DFT (r2SCAN) run on CoNiSi4 (R-3m) finished: E_form = -0.42 eV per atom
DFT (r2SCAN) run on CuGeAsTe (Pca21) finished: V/N = 24.3 Å³/atom